transition-state theory on r²SCAN+rVV10 gives bis(ethylcyclopentadienyl)ruthenium adsorbed on a full inhibitor layer of butylsilane (bound by SiH3(nBu) → SiC4H11* + ½ H2; 5.6 per nm²) on pristine TiN(100) (1.78 nm² cell, gas at 10 Pa) (remark: not checked against measurements; with estimated vibrations) a log10(θ) at adsorption-desorption equilibrium for the intact molecule, 250 °C, reactions ignored of -10.5. transition-state theory on HSE06-D3(BJ)//r²SCAN+rVV10 gives trimethylindium adsorbed on a full inhibitor layer of (dimethylamino)trimethylsilane (bound by SiMe3(NMe2) + H* → SiC3H9* + C2H7N; 2.5 per nm²) on amorphous HfO2 with 6.7 OH per nm² (1.19 nm² cell, gas at 10 Pa) (remark: not checked against measurements; one patch of a glass that a learned potential made; with estimated vibrations) a log10(θ) at adsorption-desorption equilibrium for the intact molecule, 250 °C, reactions ignored of -9.0. transition-state theory on rev-vdW-DF2//r²SCAN+rVV10 predicts that bis(ethylbenzene)molybdenum adsorbed on a full inhibitor layer of butanethiol (bound by BuSH → C4H9S* + ½ H2; 6.1 per nm²), less one molecule per cell, on bare W(110) (1.48 nm² cell, gas at 10 Pa) (remark: not checked against measurements; a structure isn't fully relaxed; the reference layer relaxed to a lower form; with estimated vibrations) has a log10(θ) at adsorption-desorption equilibrium for the intact molecule, 250 °C, reactions ignored of -11.3. transition-state theory on r²SCAN+rVV10 predicts that bis(ethylcyclopentadienyl)ruthenium adsorbed on a full inhibitor layer of butyl(dimethylamino)dimethylsilane (bound by SiMe2(nBu)(NMe2) → SiC8H20N* + ½ H2; 1.3 per nm²) on bare Cu(111) surface (1.48 nm² cell, gas at 10 Pa) (remark: not checked against measurements; with estimated vibrations) has a log10(θ) at adsorption-desorption equilibrium for the intact molecule, 250 °C, reactions ignored of -6.6. transition-state theory on r²SCAN+rVV10 gives tetrakis(dimethylamido)hafnium adsorbed on a full inhibitor layer of aniline (bound by aniline → aniline*; 1.3 per nm²) on bare Ir(111) surface (1.59 nm² cell, gas at 10 Pa) (remark: not checked against measurements; with estimated vibrations) a log10(θ) at adsorption-desorption equilibrium for the intact molecule, 250 °C, reactions ignored of -3.0. transition-state theory on optB88-vdW//r²SCAN+rVV10 predicts that HfCl4 adsorbed on a full inhibitor layer of (dimethylamino)dimethyl(octyl)silane (bound by SiMe2(nOct)(NMe2) → SiC12H28N* + ½ H2; 1.9 per nm²), less one molecule per cell, on bare Ru(0001) (1.57 nm² cell, gas at 10 Pa) (remark: not checked against measurements; it binds more strongly between the inhibitors; the reference layer relaxed to a lower form; with estimated vibrations) has a log10(θ) at adsorption-desorption equilibrium for the intact molecule, 250 °C, reactions ignored of -7.6. transition-state theory on HSE06-D3(BJ)//r²SCAN+rVV10 gives bis(1-dimethylamino-2-propoxo)copper adsorbed on a full inhibitor layer of (dimethylamino)trimethylsilane (bound by SiMe3(NMe2) + H* → SiC3H9* + C2H7N; 0.7 per nm²) on SiOCH model surface of methylated a-SiO2 (2.8 Si-CH3/nm², 1.4 OH/nm²) (1.45 nm² cell, gas at 10 Pa) (remark: not checked against measurements; one patch of a glass that a learned potential made; the slab may have a lower form; with estimated vibrations) a log10(θ) at adsorption-desorption equilibrium for the intact molecule, 250 °C, reactions ignored of -6.5. transition-state theory on ωB97M-V//r²SCAN+rVV10 predicts that tetrakis(dimethylamido)zirconium adsorbed on a full inhibitor layer of butanethiol (bound by BuSH + OH* → C4H9S* + H2O; 3.0 per nm²), less one molecule per cell, on hydroxylated m-ZrO2(-111) with 4.5 bridging OH/nm² (1.33 nm² cell, gas at 10 Pa) (remark: not checked against measurements; it binds more strongly between the inhibitors; with estimated vibrations) has a log10(θ) at adsorption-desorption equilibrium for the intact molecule, 250 °C, reactions ignored of -4.4.